{"formula": "gaseous TeCl(NiPr2)", "case": "name: chloro(diisopropylamido)tellurium", "xc": "ωB97M-V//ωB97X-D3(BJ)", "E(anion, optimized) − E(anion, neutral geometry) [eV]": -1.23}
{"formula": "gaseous TiCl3(dmp)", "case": "name: trichloro(3-dimethylaminopropyl)titanium", "xc": "ωB97M-V//ωB97X-D3(BJ)", "E(anion, optimized) − E(anion, neutral geometry) [eV]": -0.48}
{"formula": "gaseous Cr(CO)4(CNMe)", "case": "name: tetracarbonyl(methyl isocyanide)chromium", "xc": "ωB97M-V//ωB97X-D3(BJ)", "E(anion, optimized) − E(anion, neutral geometry) [eV]": -0.29}